Calculated properties

1. gas-phase ion-pair formation e⁻ + SiH3(OiPr) → SiH3⁻ + OiPr⁺ (rearranged) + e⁻: PBE0-D3(BJ)//ωB97X-D3(BJ) (remark: not checked against measurements) reaction threshold energy from thermochemistry at 0 K 8.81 eV
2. Si vacancy near the HfO2/Si(001) interface, in Si, 3.1 Å from interface 1 (upper Si(001) face in contact with HfO2), site coordinated by 4 Si: hybrid DFT (HSE06) (remark: one site in one model) total spin magnetization in charge state -1 1 Bohr magnetons, shortest Si-Si distance across the vacancy in charge state -1 2.62 Å, maximum Hirshfeld spin moment on a single atom (Si), charge state -1 0.41 Bohr magnetons
3. TiN(111), with a full layer of O in the places of the next N, and H on one O in three, reaction O-H* + MoO2Cl2 → O-MoO2Cl* + HCl (first ligand exchange), A = 0.93 nm² per surface cell: r²SCAN+rVV10 d(Mo-O) of the new bond, product 2.39 Å
4. amorphous In-Ga-Zn-O (In:Ga:Zn = 1:4:1), O atom (bonded to 2 Ga and 2 Zn; 2.98 Å from the defect) at an O vacancy holding one H (charge +1; as H on metal; the missing O was bonded to 3 Ga; nearest metals Ga at 1.8 Å, Ga at 2.0 Å, Ga at 2.2 Å, Ga at 3.1 Å and Zn at 3.1 Å): LAK on r²SCAN geometries (remark: such values missed their lab check; a learned potential made the glass) ¹⁷O C_Q -3.15 MHz
5. bare Ru(0001), reaction HfCl4 → HfCl3* + Cl* at a full inhibitor layer of hexanethiol (bound by HexSH → C6H13S* + ½ H2; 5.7 per nm²), less one molecule per cell,, 1.57 nm² cell: optB88-vdW//r²SCAN+rVV10 (remark: not checked against measurements; the inhibitors move aside, over an unknown barrier; the top may be a constrained point on the way into the layer) transition-state energy relative to the separated reactants 0.46 eV, transition-state energy difference between the inhibited and uninhibited surfaces (inhibited − uninhibited, each at its best site) 2.71 eV
6. Si-doped polar orthorhombic Hf0.5Zr0.5O2 (Pca2₁) with Si on 6.25% of cation sites, (001) film, ε_xx = ε_yy = -2%, single SQS cell (Hf15Zr15Si2O64): r²SCAN+rVV10 mean net Bader charge of Si 3.30 e, mean net Bader charge of Hf 2.72 e, mean net Bader charge of Zr 2.69 e, mean net Bader charge of O -1.37 e
7. first intermediate in the aqueous cleavage of the Si-N bond of Si(NH2)2F-NHSiH3 (a cluster model of silicon nitride) by HF with HCl, 3 further explicit waters, etchant at 1 mol/L, its parts already together, associative path; at this point: adduct: B3LYP-D4/C-PCM length of the Si–N bond to the leaving group 1.714 Å
8. rutile GeO2 (space group P4_2/mnm), vacancy–vacancy defect pair (V(O)–V(O)), lowest-energy configuration for each charge state: DD-r²SCAN (remark: not checked against measurements) (+2/+1) thermodynamic transition level above the valence band edge 3.72 eV, pressure dependence of the (+2/+1) level above E_V, d(E_T − E_V)/dP 6 meV/GPa, rate of change with pressure of E_C − E_T for the (+2/+1) level 47 meV/GPa
9. amorphous Si3N4 with 4.3×10¹⁴ cm⁻² NH2 and 4.3×10¹⁴ cm⁻² NH, reaction N-[C2H6ClSi]* + Ru(EtCp)2 → N-Ru(EtCp)* + [C2H6ClSi]EtCp (Ru(EtCp)2 = bis(ethylcyclopentadienyl)ruthenium) at a full inhibitor layer of dichlorodimethylsilane (bound by SiMe2Cl2 + H* → SiC2H6Cl* + HCl; 2.6 per nm²), less one molecule per cell,, surface cell area 1.16 nm², p = 10 Pa: transition-state theory on rev-vdW-DF2//r²SCAN+rVV10 (remark: not checked against measurements; from a constrained structure, not a true saddle; its edge-sharing tetrahedra may be unusually reactive; one patch of a glass that a learned potential made; the final products' energy is unknown; the slab has a lower form; with estimated vibrations) log10 of the site-normalised net rate (s⁻¹) at 150 °C, parallel reactions not considered -61.8, log10 of the site-normalised net rate (s⁻¹) at 250 °C, parallel reactions not considered -50.2, log10 of the site-normalised net rate (s⁻¹) at 350 °C, parallel reactions not considered -42.4
10. perovskite SrTiO3 (1 V_Sr + 2 H_i, 4-f.u. supercell), clamped single-domain crystal at 0 K, lowest-energy atomic arrangement found, optimized at zero stress, space group Cm, referred to pseudocubic axes a ≤ b ≤ c: DFT (LDA) (remark: the same calculation in r2SCAN+rVV10 missed its lab check; a very soft mode makes the permittivity uncertain along one axis; functionals disagree over twofold along one direction; the cell is polar, so this may be a frozen ferroelectric's response; omits the quantum motion that keeps real SrTiO3 non-polar) directionally averaged static relative permittivity ε_r 440, a-axis static dielectric constant 1260, static relative permittivity along the b axis 33.2, static dielectric tensor component ε_cc 31.4
11. single Al atom on suspended single-layer 1T-ZrS2 with one V_S in the top face: r²SCAN+rVV10 (remark: not checked against measurements) ΔE‡ for downward passage through the sheet, relative to the landing site on the upper face 1.95 eV, penetration barrier from below, relative to the landing site 1.57 eV
12. wurtzite Al0.75Sc0.25N doped with 8.33% Ga on the cation sites, (0001) film, ε_xx = ε_yy = 0%, single SQS cell (Al32Sc12Ga4N48): DFT-PBEsol (remark: the same calculation in r2SCAN+rVV10 missed its lab check) thickness-extensional coupling factor squared, k_t² 15.7 %
13. non-crystalline InGaZnO4, O atom (bonded to 1 In and 3 Zn; 3.18 Å from the defect) at interstitial H (charge +1; as a hydroxyl; nearest metals Zn at 2.3 Å, Ga at 2.4 Å, Zn at 2.8 Å, In at 3.0 Å and Ga at 3.1 Å): DFT (r2SCAN) (remark: such values missed their lab check; a learned potential made the glass; the structure isn't a minimum in HSE06; includes a lasting rearrangement of the glass) ¹⁷O C_Q 1.68 MHz, quadrupole asymmetry parameter η 0.36
14. monoclinic HfO2 (space group P2_1/c), C–H defect pair (C(O)–H(i)), at the O site with 4 Hf neighbors (average distance 2.20 Å), spin moment 1 μB in the 0 charge state and 0 μB in the -1 charge state, with the 0 charge state in a metastable structure: HISS (remark: one charge is never the lowest (negative U); such values missed their lab check) photoluminescence linewidth at 0 K for recombination of a conduction-band electron with the defect in charge state 0 0.54 eV
15. amorphous In-Ga-Zn-O (In:Ga:Zn = 5:1:6), Ga atom (bonded to 4 O; 3.70 Å from the defect) at an O vacancy holding one H (charge +1; as H on metal; the missing O was bonded to 2 In and 2 Zn; nearest metals Zn at 2.0 Å, In at 2.2 Å, Zn at 2.2 Å, In at 2.3 Å and Ga at 3.7 Å): HSE06 on r²SCAN geometries (remark: such values missed their lab check; a learned potential made the glass) nuclear quadrupole coupling constant C_Q of ⁷¹Ga 35.6 MHz
16. gas-phase reaction HMe-amd → CH3NC(CH3)NCH2 + H2, HMe-amd: N,N'-dimethylacetamidine: r²SCAN+rVV10//PBE0-D3(BJ) (remark: not checked against measurements) Δ_rH(298 K) 141.0 kJ mol⁻¹
17. cubic BeSe (space group F-43m), slip by 1/6[11-2] on the (111) plane, glide-set plane: DFT (r2SCAN) (remark: not checked against measurements) unstable stacking-fault energy, relaxed only along the normal 983 mJ/m², fraction of the full slip at which the generalized stacking fault energy peaks, relaxed only along the normal 0.5, theoretical shear strength from the maximum slope of the γ-surface slip path, with relaxation only perpendicular to the slip plane 15.58 GPa, generalised stacking fault energy at complete slip, with relaxation restricted to the normal direction 38.7 mJ/m²
18. isolated neutral Sb–La atom pair, lowest-energy electronic state found: scalar-relativistic r²SCAN E_HOMO at R = 0.35 Å -3.40 eV, E_HOMO at R = 0.4 Å -3.53 eV, E_HOMO at R = 0.45 Å -4.34 eV, E_HOMO at R = 0.5 Å -6.66 eV, E_HOMO at R = 0.6 Å -4.63 eV, E_HOMO at R = 0.7 Å -5.19 eV
19. reaction Sc(CH3NC(CH3)NCH2)(Me-amd)* → Sc(Me-amd)* + CH3NC(CH3)NCH2* on Sc/Si-terminated ScSi(010) (axes c < a < b), Me-amd: N,N'-dimethylacetamidinate: rev-vdW-DF2 (remark: this method puts whole depositions too far uphill; the program warned about an electronic state) surface reaction energy ΔE, each adsorbate in its own cell 1.68 eV
20. gas-phase dissociation SnMe3(NCO) → SnMe2(NCO) + CH3: ωB97M-V//ωB97X-D3(BJ) (remark: not checked against measurements) BDE(0 K) 2.96 eV
21. amorphous indium-zinc oxide (1:2 In:Zn), O atom (neighbours Zn at 2.03 Å (which has 5 O), In at 2.15 Å (6 O), Zn at 2.17 Å (5 O), In at 2.20 Å (5 O); 2.46 Å from the defect) at interstitial H (charge 0; as H on metal; nearest metals Zn at 2.2 Å, In at 2.5 Å, In at 2.6 Å, In at 2.9 Å and Zn at 3.0 Å): LAK on r²SCAN geometries (remark: a learned potential made the glass; the structure isn't a minimum in HSE06; this form is never the stable one in HSE06) s-like net spin within the atom's PAW radius 0.002 electrons, spin-up minus spin-down p occupancy of the atom's PAW sphere 0.077 electrons
22. lone molybdenum adatom on a pseudomorphic Zn monolayer film on Cu(100): r²SCAN+rVV10 (remark: not checked against measurements; the adatom is metastable, as it's lower once it enters or rearranges the surface; the adatom is partly embedded, or the surface buckles under it; probably depends on the cell's size; the added element's arrangement is assumed) E_a (exchange mechanism, adatom with surface atom) 0.588 eV
23. one He atom on free-standing graphene with a 21.8° tilt boundary of pentagons and heptagons, at the transition state for passing through: r²SCAN+rVV10 substrate deformation energy 0.59 eV, net spin magnetisation 0.00 Bohr magnetons
24. orthorhombic HfMoGe (space group Pnma), r²SCAN geometry, b < a < c setting: DFT (r2SCAN) G/A (ballistic) across (001) 0.351 ×10¹⁵ S/m², G/A (ballistic) across (100) 0.340 ×10¹⁵ S/m², G/A (ballistic) across (010) 0.287 ×10¹⁵ S/m², G/A (ballistic) across (110) 0.305 ×10¹⁵ S/m², G/A (ballistic) across (101) 0.338 ×10¹⁵ S/m², G/A (ballistic) across (011) 0.293 ×10¹⁵ S/m²
25. Gd-substituted Al0.75Sc0.25N in the rocksalt structure (Gd cation-site fraction 2.08%), stress-free, Al35Sc12GdN48 SQS supercell, one configuration: DFT-PBEsol (remark: the same calculation in r2SCAN+rVV10 missed its lab check) relative energy with respect to the wurtzite phase 98.9 meV per formula unit
26. SiC (space group P63mc), S on Si's site at the single Shockley stacking fault (3,1) on (0001), 4H polytype, Zhdanov numbers counted towards the Si face, charge 0: r²SCAN (VASP) relaxation volume at a bulk-like site far from the fault plane 3.9 Å3
27. gas-phase dissociative electron attachment e⁻ + HfCp(OMe)3 → Hf(OMe)3⁻ + Cp: PBE0-D3(BJ)//ωB97X-D3(BJ) (remark: not checked against measurements) reaction threshold energy from thermochemistry at 0 K 3.77 eV
28. Al-doped rutile TiO2 with 2 Al replacing Ti and 1 O vacancy per 16 formula units, lowest arrangement found, (101) film at 0% biaxial strain, space group Cm, the ideal rutile cell's axes: DFT-PBEsol (remark: the same calculation in r2SCAN+rVV10 missed its lab check; functionals give different space groups; for one orientation of the dopants; the cell is polar, so this may be a frozen ferroelectric's response; r2SCAN+rVV10 missed a lab check of how strain shifts anatase's soft mode; undoped rutile TiO2 comes out much too soft) soft-mode wavenumber along a 65 cm⁻¹, ω_soft (E ∥ b) 65 cm⁻¹, wavenumber of the soft transverse optical phonon polarised along c 65 cm⁻¹, fractional soft-mode contribution to ε_ion along a 0.25, fractional soft-mode contribution to ε_ion along b 0.25, Δε_soft/ε_ion along c 0.43
29. Al(111)/w-Al0.67Sc0.33N(0001)/Al(111) capacitor in short circuit, film: 6 cation layers, single domain, alloy ordering: zigzag minority-cation chains, electrodes: FCC Al strained to film, interfaces: abrupt: r²SCAN+rVV10 (remark: the same calculation in HSE06 missed its lab check; the film is so thin that its interfaces distort its middle; an electrode reconstructed) electron barrier height for polarization directed away from the interface 0.92 eV, φ_Bn at the interface where P points from the film into the electrode 1.13 eV, hole Schottky barrier height with polarization pointing away from the interface 2.34 eV, hole barrier height for polarization directed toward the interface 2.14 eV
30. first transition state in the aqueous cleavage of the Ge-Ge bond of GeH(SiH3)2-GeH3 (a cluster model of SiGe) by water, 3 further explicit waters, in pure water, direct path with no adduct; at this point: Ge-O forms and Ge-Ge breaks: B3LYP-D4/C-PCM interatomic distance r(Ge-Ge) for the bond to the departing group 3.049 Å, abs(ν_imag) 89 cm⁻¹, Ge···O distance for the bond being formed 2.015 Å, angle between the incoming and leaving groups at the reaction center 77 °
31. the gas-phase silylation SiH3N(CH3)2 + SiH2Cl2 → SiH3SiHCl2 + HN(CH3)2: PW6B95-D3(BJ)//ωB97X-D3(BJ) (remark: not checked against measurements) Δ_rH(298 K) 44.6 kJ mol⁻¹
32. Sr_Al at the 180° domain wall parallel to (10-10) in hexagonal wurtzite AlN, IDB*-type inversion domain wall (zigzag), defect in the -1 charge state, areal defect density 1/93 Å⁻²: r²SCAN on r²SCAN+rVV10 geometries (remark: not checked against measurements; a deeper place may be missing; uncorrected for its images' field, which can attract the wall) defect–domain-wall binding energy (positive = attractive) 0.096 eV